DFT results

We ran r2SCAN on CuAuF6 (P21/c, monoclinic) and found that its net magnetic moment μ is 0.00 μ_B/atom.
We ran r2SCAN on BaSrAmSbO6 (P-1, triclinic) and found that its net magnetic moment μ is 0.60 μ_B/atom.
When Y2MnB6 (Pbam, orthorhombic) is calculated with r2SCAN, the net magnetic moment μ is 0.00 μ_B/atom.
We ran r²SCAN+U on Mn2CrO4 (P-1, triclinic) and found that its net magnetic moment μ is 0.00 μ_B/atom. Experiment gives Mn2CrO4 (spinel) a saturation moment per atom of 0.154 μB.
We ran r2SCAN on V2NiPt3 (Cmmm) and found that its net magnetic moment μ is 0.00 μ_B/atom.
We ran r²SCAN+rVV10 on Rb2MnGeS4 (Fddd, orthorhombic) and found that its net magnetic moment μ is 0.00 μ_B/atom.
We ran r2SCAN on Na4Mn3TiSe8 (R-3m, rhombohedral) and found that its net magnetic moment μ is 0.81 μ_B/atom.
We ran r2SCAN on Li3CuNp2Se6 (C2/m, monoclinic) and found that its net magnetic moment μ is 0.00 μ_B/atom.
We ran r2SCAN on Hf3FeSi3 (C2/m, monoclinic) and found that its net magnetic moment μ is 0.00 μ_B/atom.
When ScCo2RhB (P4/mmm, tetragonal) is calculated with r2SCAN, the net magnetic moment μ is 0.00 μ_B/atom.
When MnRhPtAl (I-4m2, tetragonal) is calculated with r2SCAN, the net magnetic moment μ is 0.00 μ_B/atom.
We ran r2SCAN on CuCdCr4Se8 (F-43m) and found that its net magnetic moment μ is 0.80 μ_B/atom.
When ScTi2Sn (Cmcm, orthorhombic) is calculated with r2SCAN, the net magnetic moment μ is 0.00 μ_B/atom.
When CeI2F (P63/mmc, hexagonal) is calculated with r²SCAN+rVV10, the net magnetic moment μ is 0.00 μ_B/atom.
When NbMnP (Pnma) is calculated with r2SCAN, the net magnetic moment μ is 0.00 μ_B/atom.
When Li4RuTcO6 (C2, monoclinic) is calculated with r2SCAN, the net magnetic moment μ is 0.00 μ_B/atom.